DFT results

Task: estimate the LAK + Boltzmann transport with a constant relaxation time result for trigonal MoNiP8 (space group P-31c) (r2SCAN structure) (remark: the same calculation in r2SCAN missed its lab check on Hall coefficients for a constant mean free path; the mean Hall coefficient's sign depends on the scattering that is assumed).
Answer: ordinary low-field Hall coefficient R_H for B ∥ a at 295 K (negative for electrons) -40.9 ×10⁻¹⁰ m³/C, normal Hall coefficient at 295 K in a weak magnetic field parallel to c (negative for n-type conduction) -17.3 ×10⁻¹⁰ m³/C and orientationally averaged weak-field ordinary Hall coefficient at 295 K -33.0 ×10⁻¹⁰ m³/C

Q: What does LAK + Boltzmann transport with a constant mean free path give for Ta2OsB2 (space group P4/mnc) (r2SCAN structure) (remark: the same calculation in r2SCAN missed its lab check; the mean Hall coefficient's sign depends on the scattering that is assumed)?
A: The ordinary low-field Hall coefficient R_H for B ∥ a at 295 K (negative for electrons) is 4.73 ×10⁻¹⁰ m³/C, the normal Hall coefficient at 295 K in a weak magnetic field parallel to c (negative for n-type conduction) is -6.92 ×10⁻¹⁰ m³/C and the orientationally averaged weak-field ordinary Hall coefficient at 295 K is 0.849 ×10⁻¹⁰ m³/C.

Task: estimate the PBEsol + Boltzmann transport with a constant relaxation time result for orthorhombic Y2AlGe3 (space group Pnma) (r2SCAN structure, axes b < a < c) (remark: the same calculation in r2SCAN missed its lab check on Hall coefficients for a constant mean free path; a component's sign depends on the scattering that is assumed; so anisotropic that a polycrystal's value can lie far from the mean).
Answer: ordinary low-field Hall coefficient R_H for B ∥ a at 295 K (negative for electrons) -6.27 ×10⁻¹⁰ m³/C, low-field Hall coefficient R_0 for H ∥ b at T = 295 K 0.536 ×10⁻¹⁰ m³/C, normal Hall coefficient at 295 K in a weak magnetic field parallel to c (negative for n-type conduction) 4.25 ×10⁻¹⁰ m³/C and orientationally averaged weak-field ordinary Hall coefficient at 295 K -0.495 ×10⁻¹⁰ m³/C

Task: estimate the r2SCAN+SOC + Boltzmann transport with a constant mean free path result for hexagonal YMgAl (space group P-62m) (r2SCAN structure) (remark: the same calculation in r2SCAN missed its lab check; the mean Hall coefficient's sign depends on the scattering that is assumed; so anisotropic that a polycrystal's value can lie far from the mean).
Answer: ordinary low-field Hall coefficient R_H for B ∥ a at 295 K (negative for electrons) -38.1 ×10⁻¹⁰ m³/C, normal Hall coefficient at 295 K in a weak magnetic field parallel to c (negative for n-type conduction) -7.49 ×10⁻¹⁰ m³/C and orientationally averaged weak-field ordinary Hall coefficient at 295 K -27.9 ×10⁻¹⁰ m³/C

Task: estimate the HSE06 + Boltzmann transport with a constant relaxation time result for HfCu2P2 (space group P-3m1) (r2SCAN structure) (remark: the same calculation in r2SCAN missed its lab check on Hall coefficients for a constant mean free path; the mean Hall coefficient's sign depends on the scattering that is assumed).
Answer: ordinary low-field Hall coefficient R_H for B ∥ a at 295 K (negative for electrons) -4.81 ×10⁻¹⁰ m³/C, normal Hall coefficient at 295 K in a weak magnetic field parallel to c (negative for n-type conduction) 36.0 ×10⁻¹⁰ m³/C and orientationally averaged weak-field ordinary Hall coefficient at 295 K 8.78 ×10⁻¹⁰ m³/C

Q: What does r2SCAN + Boltzmann transport with a constant relaxation time give for hcp Zn (space group P63/mmc) (r2SCAN structure) (remark: this method missed its lab check on Hall coefficients for a constant mean free path; a component's sign depends on the scattering that is assumed)?
A: The ordinary low-field Hall coefficient R_H for B ∥ a at 295 K (negative for electrons) is -0.534 ×10⁻¹⁰ m³/C, the normal Hall coefficient at 295 K in a weak magnetic field parallel to c (negative for n-type conduction) is 2.07 ×10⁻¹⁰ m³/C and the orientationally averaged weak-field ordinary Hall coefficient at 295 K is 0.334 ×10⁻¹⁰ m³/C.

Task: estimate the r2SCAN + Boltzmann transport with a constant relaxation time result for Ni5Ga3Sn2 (space group Cmcm) (r2SCAN structure, axes a < c < b) (remark: this method missed its lab check on Hall coefficients for a constant mean free path; so anisotropic that a polycrystal's value can lie far from the mean).
Answer: ordinary low-field Hall coefficient R_H for B ∥ a at 295 K (negative for electrons) 2.64 ×10⁻¹⁰ m³/C, low-field Hall coefficient R_0 for H ∥ b at T = 295 K 0.759 ×10⁻¹⁰ m³/C, normal Hall coefficient at 295 K in a weak magnetic field parallel to c (negative for n-type conduction) 1.27 ×10⁻¹⁰ m³/C and orientationally averaged weak-field ordinary Hall coefficient at 295 K 1.56 ×10⁻¹⁰ m³/C

Q: What does r2SCAN + Boltzmann transport with a constant mean free path give for tetragonal Ru4Al3B2 (space group P4/mmm) (r2SCAN structure) (remark: this method missed its lab check; the mean Hall coefficient's sign depends on the scattering that is assumed; the bands' parts of the mean Hall coefficient nearly cancel, so unequal scattering could change even its sign; so anisotropic that a polycrystal's value can lie far from the mean)?
A: The ordinary low-field Hall coefficient R_H for B ∥ a at 295 K (negative for electrons) is 3.30 ×10⁻¹⁰ m³/C, the normal Hall coefficient at 295 K in a weak magnetic field parallel to c (negative for n-type conduction) is -7.92 ×10⁻¹⁰ m³/C and the orientationally averaged weak-field ordinary Hall coefficient at 295 K is -0.441 ×10⁻¹⁰ m³/C.